We ran B3LYP-D4/C-PCM with 12 explicit outer waters on aqueous [Al(HP2O7)(OH)(H2O)3]⁻ (octahedral, singlet, ligand bound by 2 phosphoryl O, protonated at phosphoryl O; ligand, in any protonation state: pyrophosphate) and found that its mean bond length from Al to the ligand's phosphoryl O is 1.901 Å, its mean bond length from Al to hydroxide is 1.882 Å, its mean bond length from Al to water is 1.931 Å, its number of hydrogen bonds donated to the outer waters is 4 and its number of hydrogen bonds accepted from the outer waters is 9.